Task: estimate the DFT-LDA result for K5AuI4 (I4/mmm).
Answer: mean electron effective mass 0.59 m_e